Calculated properties

chalcopyrite CuGaSe2, point defect Si_Ga, doped with 25% silicon by r2SCAN meta-GGA → lattice parameter a 5.626 Å, unit-cell edge length c 11.14 Å, ⟨dNN⟩ (dopant site, 4-fold coordination) 2.461 Å, per-atom volume change ΔV/V0 0.943 %
orthorhombic Ca2MgCu3Sn4 in C222, point defect Hf_Ca, 1/6 substitution by r2SCAN meta-GGA → lattice parameter a 6.079 Å, cell length b 6.065 Å, unit-cell edge length c 11.73 Å, ⟨dNN⟩ (dopant site, 16-fold coordination) 3.429 Å, per-atom volume change ΔV/V0 -2.307 %
hexagonal V4ZnAlC2 in P-6m2 by r2SCAN meta-GGA → lattice parameter a 2.896 Å, unit-cell edge length c 13.04 Å, mass per unit volume 5.611 g/cm3, nearest-neighbor distance averaged over all atoms 2.182 Å, separation of the closest pair of atoms 1.991 Å
trigonal Ag3Al5 in P3m1, point defect Zn_Al (site 6 of 10), doped with 10% zinc by r2SCAN meta-GGA → lattice parameter a 2.905 Å, unit-cell edge length c 35.79 Å, ⟨dNN⟩ (dopant site, 12-fold coordination) 2.834 Å, per-atom volume change ΔV/V0 -0.449 %